Computed values

Cu4Co8Sn3Si (R-3m)
functional: vdW-DF2
net spin moment: 0.0 μ_B/atom

FeAl (Pm-3m, cubic), +2% [110] uniaxial strain, lateral dimensions fixed
functional: MS0
remark: doubtful: the cells may be in different spin or electronic states, so their differences needn't come from the stated change
net spin moment: 0.4 μ_B/atom

CsRb2MnO4 (I-4)
functional: r2SCAN meta-GGA
net spin moment: 0.2 μ_B/atom

CoNi5 (P2/m, monoclinic), under biaxial strain of +1.5% in the (100) plane, other dimensions fixed
functional: DFT (PBEsol)
net spin moment: 0.8 μ_B/atom

CuCr5Se8 (F-43m), -1.2% biaxial strain in the (001) plane
functional: DFT (PBEsol)
net spin moment: 1.1 μ_B/atom

Ba2GaFe3O8 (P3, trigonal)
functional: LDA+U
remark: not the ground state
net spin moment: 1.1 μ_B/atom

CuF2 (Pa-3)
functional: DFT (PBEsol)
net spin moment: 0.3 μ_B/atom

RuFeIr6 (P4/mmm)
functional: v2-sregTM
net spin moment: 0.0 μ_B/atom

Fe4PtPd3 (P4/mmm, tetragonal)
functional: vdW-DF-cx
net spin moment: 1.6 μ_B/atom

Nb6CoPt (Pm-3, cubic)
functional: HSE06 hybrid DFT
net spin moment: 0.1 μ_B/atom

Ag3Mn3VS8 (R-3m, rhombohedral), +1.5% (0001) biaxial strain
functional: r2SCAN meta-GGA
net spin moment: 0.9 μ_B/atom

K2Sb2Fe2O7 (P-3m1, trigonal)
functional: r2SCAN meta-GGA
net spin moment: 0.0 μ_B/atom

Ca2Co3Au (R-3m, rhombohedral)
functional: HSEsol
net spin moment: 0.7 μ_B/atom

NpNi2 (R-3m, rhombohedral)
functional: DFT (PBEsol)
net spin moment: 0.0 μ_B/atom
experiment: NpNi2 (Fd-3m): saturation moment per atom = 0.4 μB

Y4FeZn3 (P4/mmm, tetragonal)
functional: r2SCAN meta-GGA
net spin moment: 0.2 μ_B/atom

FeZnPb2O6 (R3, rhombohedral), +3% [0001] uniaxial strain
functional: LDA+U
net spin moment: 0.4 μ_B/atom